{"formula": "Na2ScPuTe4", "sg": "P2/m", "xc": "r2SCAN+rVV10", "ΔE to next VB (same spin) [eV]": 0.20}